Calculated properties

Crystal; Case; Method; Remark; Rising-edge energy at 0.25 Mb in the O K-edge absorption spectrum [eV]; Spectral centroid Ec of the oxygen K-edge absorption in the range 528 to 548 eV [eV]; Oxygen K-edge absorption peak energy (1st of 5 peaks) [eV]; O K-edge XAS peak position (peak 2 of 5) [eV]; O K-edge absorption peak energy (3rd of 5 peaks) [eV]; O K-edge XAS peak position (4th of 5 peaks) [eV]
amorphous InGaZnO4 of low density (4.75 g/cm³); O atom (neighbours Ga at 1.82 Å (which has 4 O), In at 2.08 Å (5 O), In at 2.18 Å (5 O)), defect-free, quenched sample 1, 1 eV broadening, energy scale calibrated to ZnO's measured peak; r²SCAN with a full core hole; "such values missed their lab check; a learned potential made the glass"; 531.45; 538.61; 532.8; 534.8; 536.7; 538.6